## RbKS<sub>5</sub> (Cm)
r2SCAN meta-GGA results
shortest distance from Rb to its first shell of neighbours: 3.346 Å
longest distance from Rb to its first shell of neighbours: 3.749 Å